Task: estimate the AM05 result for ordered Sc₀.₅In₀.₅N (P4/mmm) (remark: doubtful: it includes the strain energy of another functional's geometry).
Answer: mixing energy relative to ScN and InN in the Fm3̄m structure 75.49 meV per atom

Task: estimate the LAK result for Sc3InN4 (Pm-3m).
Answer: mixing energy relative to ScN and InN in the Fm3̄m structure 46.24 meV per atom